compound	symmetry	system	functional	remark	result
Zr8C5N3	R-3m, #166	P_C center (site 1 of 3), doped with 10% phosphorus	r2SCAN	-	N(E) within ~0.4 eV of E_F 0.238 states/eV per atom
chalcopyrite cadmium germanium arsenide	-	-	GAM	doubtful: the k-points may have missed a band edge, or a crossing of bands	calculated ε(lowest unoccupied) − ε(highest occupied) 0.093 eV
IrCo	Pnma, #62	(100) surface plane, 9.1 Å slab	HISS	-	calculated energy gap 0.00 eV
CaV2O5	P2_1/m, #11	-	HSE06	-	calculated ε(lowest unoccupied) − ε(highest occupied) 3.378 eV; max. atomic spin moment m_s 0.774 Bohr magnetons